HSE predicts that K₂H₂S (C2/c) has a crystal density of 1.788 g cm⁻³, a mean nearest-neighbour distance of 2.151 Å, a length of lattice vector a of 9.286 Å, a unit cell dimension b of 5.249 Å, a c-axis length of 9.165 Å and a lattice angle β of the conventional cell of 111.0 deg.
TM gives TiNbPd4 (Pmmm) a density of states within about 0.2 eV of the Fermi energy of 0.724 states/eV per atom.